orthorhombic Zn$_{3}$PdBa$_{4}$ in #25
functional: r2SCAN
resistivity temperature coefficient α at 300 K: 0.34 % per K
77 K resistivity: 30 μΩ·cm
resistivity of a 8 nm nanowire along the most favorable of the three axes at 300 K: 110 μΩ·cm
current-weighted average electron MFP ⟨ℓ⟩ at 300 K: 2.3 nm
Drude lifetime τ$_{D}$ at T = 300 K: 5.8 fs
electronic contribution to the thermal conductivity at 300 K (Wiedemann–Franz law): 5.7 W m-1 K-1

maldonite (BiAu$_{2}$)
functional: PBEsol+SOC
resistivity temperature coefficient α at 300 K: 0.34 % per K
77 K resistivity: 11 μΩ·cm
resistivity of a 8 nm nanowire along the most favorable of the three axes at 300 K: 69 μΩ·cm
current-weighted average electron MFP ⟨ℓ⟩ at 300 K: 5.7 nm
Drude lifetime τ$_{D}$ at T = 300 K: 7.3 fs
electronic contribution to the thermal conductivity at 300 K (Wiedemann–Franz law): 16 W m-1 K-1

MgZn2-type Mg$_{2}$Yb
functional: r2SCAN
resistivity temperature coefficient α at 300 K: 0.36 % per K
77 K resistivity: 2.2 μΩ·cm
current-weighted average electron MFP ⟨ℓ⟩ at 300 K: 13 nm
Drude lifetime τ$_{D}$ at T = 300 K: 28 fs
electronic contribution to the thermal conductivity at 300 K (Wiedemann–Franz law): 57 W m-1 K-1
free-carrier plasma frequency: 3.7 eV

orthorhombic AgNiLa in #63
functional: r2SCAN
resistivity temperature coefficient α at 300 K: 0.35 % per K
77 K resistivity: 8.0 μΩ·cm
resistivity of a 8 nm nanowire along the most favorable of the three axes at 300 K: 45 μΩ·cm
current-weighted average electron MFP ⟨ℓ⟩ at 300 K: 4.4 nm
Drude lifetime τ$_{D}$ at T = 300 K: 8.0 fs
electronic contribution to the thermal conductivity at 300 K (Wiedemann–Franz law): 19 W m-1 K-1

alpha-pentatantalum trisilicide
functional: r2SCAN
resistivity temperature coefficient α at 300 K: 0.37 % per K
77 K resistivity: 12 μΩ·cm
resistivity of a 8 nm nanowire along the most favorable of the three axes at 300 K: 79 μΩ·cm
current-weighted average electron MFP ⟨ℓ⟩ at 300 K: 4.5 nm
Drude lifetime τ$_{D}$ at T = 300 K: 11 fs
electronic contribution to the thermal conductivity at 300 K (Wiedemann–Franz law): 9.9 W m-1 K-1

Sc3Si5 in Fdd2
functional: r2SCAN
resistivity temperature coefficient α at 300 K: 0.40 % per K
77 K resistivity: 4.0 μΩ·cm
resistivity of a 8 nm nanowire along the most favorable of the three axes at 300 K: 44 μΩ·cm
current-weighted average electron MFP ⟨ℓ⟩ at 300 K: 6.4 nm
Drude lifetime τ$_{D}$ at T = 300 K: 12 fs
electronic contribution to the thermal conductivity at 300 K (Wiedemann–Franz law): 20 W m-1 K-1

hexagonal Sn$_{2}$Ti$_{6}$As in #189
functional: r2SCAN
resistivity temperature coefficient α at 300 K: 0.38 % per K
77 K resistivity: 7.5 μΩ·cm
resistivity of a 8 nm nanowire along the most favorable of the three axes at 300 K: 34 μΩ·cm
current-weighted average electron MFP ⟨ℓ⟩ at 300 K: 5.6 nm
Drude lifetime τ$_{D}$ at T = 300 K: 19 fs
electronic contribution to the thermal conductivity at 300 K (Wiedemann–Franz law): 13 W m-1 K-1

Mg2Rh in I4/mmm
functional: r2SCAN
resistivity temperature coefficient α at 300 K: 0.37 % per K
77 K resistivity: 0.94 μΩ·cm
resistivity of a 8 nm nanowire along the most favorable of the three axes at 300 K: 17 μΩ·cm
current-weighted average electron MFP ⟨ℓ⟩ at 300 K: 23 nm
Drude lifetime τ$_{D}$ at T = 300 K: 26 fs
electronic contribution to the thermal conductivity at 300 K (Wiedemann–Franz law): 120 W m-1 K-1

tetragonal RhTi$_{2}$ in #139
functional: r2SCAN
resistivity temperature coefficient α at 300 K: 0.39 % per K
77 K resistivity: 0.95 μΩ·cm
resistivity of a 8 nm nanowire along the most favorable of the three axes at 300 K: 27 μΩ·cm
current-weighted average electron MFP ⟨ℓ⟩ at 300 K: 16 nm
Drude lifetime τ$_{D}$ at T = 300 K: 31 fs
electronic contribution to the thermal conductivity at 300 K (Wiedemann–Franz law): 75 W m-1 K-1

D03 Mg$_{3}$La
functional: r2SCAN
resistivity temperature coefficient α at 300 K: 0.36 % per K
77 K resistivity: 3.5 μΩ·cm
resistivity of a 8 nm nanowire along the most favorable of the three axes at 300 K: 38 μΩ·cm
current-weighted average electron MFP ⟨ℓ⟩ at 300 K: 9.0 nm
Drude lifetime τ$_{D}$ at T = 300 K: 14 fs
electronic contribution to the thermal conductivity at 300 K (Wiedemann–Franz law): 37 W m-1 K-1

hexagonal Au$_{2}$Ba in #191
functional: PBEsol+SOC
resistivity temperature coefficient α at 300 K: 0.34 % per K
77 K resistivity: 4.6 μΩ·cm
resistivity of a 8 nm nanowire along the most favorable of the three axes at 300 K: 32 μΩ·cm
current-weighted average electron MFP ⟨ℓ⟩ at 300 K: 12 nm
Drude lifetime τ$_{D}$ at T = 300 K: 14 fs
electronic contribution to the thermal conductivity at 300 K (Wiedemann–Franz law): 37 W m-1 K-1

DyRu4B4 in I41/acd, tetragonal
functional: PBEsol
resistivity temperature coefficient α at 300 K: 0.41 % per K
77 K resistivity: 18 μΩ·cm
resistivity of a 8 nm nanowire along the most favorable of the three axes at 300 K: 140 μΩ·cm
current-weighted average electron MFP ⟨ℓ⟩ at 300 K: 1.3 nm
Drude lifetime τ$_{D}$ at T = 300 K: 6.4 fs
electronic contribution to the thermal conductivity at 300 K (Wiedemann–Franz law): 5.0 W m-1 K-1

A7 P in R-3m
functional: r2SCAN
resistivity temperature coefficient α at 300 K: 0.39 % per K
77 K resistivity: 4.7 μΩ·cm
resistivity of a 8 nm nanowire along the most favorable of the three axes at 300 K: 84 μΩ·cm
current-weighted average electron MFP ⟨ℓ⟩ at 300 K: 15 nm
Drude lifetime τ$_{D}$ at T = 300 K: 12 fs
electronic contribution to the thermal conductivity at 300 K (Wiedemann–Franz law): 19 W m-1 K-1

cubic Laves phase Al$_{2}$Lu in #227
functional: r2SCAN
resistivity temperature coefficient α at 300 K: 0.38 % per K
77 K resistivity: 2.7 μΩ·cm
resistivity of a 8 nm nanowire along the most favorable of the three axes at 300 K: 38 μΩ·cm
current-weighted average electron MFP ⟨ℓ⟩ at 300 K: 7.9 nm
Drude lifetime τ$_{D}$ at T = 300 K: 12 fs
electronic contribution to the thermal conductivity at 300 K (Wiedemann–Franz law): 35 W m-1 K-1

cubic IrCa$_{6}$Sr$_{2}$ in #225
functional: r2SCAN
resistivity temperature coefficient α at 300 K: 0.35 % per K
77 K resistivity: 5.1 μΩ·cm
resistivity of a 8 nm nanowire along the most favorable of the three axes at 300 K: 61 μΩ·cm
current-weighted average electron MFP ⟨ℓ⟩ at 300 K: 13 nm
Drude lifetime τ$_{D}$ at T = 300 K: 31 fs
electronic contribution to the thermal conductivity at 300 K (Wiedemann–Franz law): 29 W m-1 K-1

HoZn in Pm-3m
functional: r2SCAN
resistivity temperature coefficient α at 300 K: 0.35 % per K
77 K resistivity: 9.0 μΩ·cm
resistivity of a 8 nm nanowire along the most favorable of the three axes at 300 K: 59 μΩ·cm
current-weighted average electron MFP ⟨ℓ⟩ at 300 K: 2.6 nm
Drude lifetime τ$_{D}$ at T = 300 K: 5.2 fs
electronic contribution to the thermal conductivity at 300 K (Wiedemann–Franz law): 16 W m-1 K-1